PBEsol gives a neutral hafnium monovacancy in cubic CuGaHfSc (space group F-43m, #216) (cell size N_atoms = 32) a density of states within about 0.4 eV of the Fermi energy of 0.774 states/eV per atom, a net spin magnetization integrated over the cell of 0.000 Bohr magnetons and a largest local magnetic moment (spin contribution) of 0.000 Bohr magnetons.

PBEsol gives monoclinic C4MoTiZr2 (space group C2/m, #12) a density of states within about 0.4 eV of the Fermi energy of 0.335 states/eV per atom.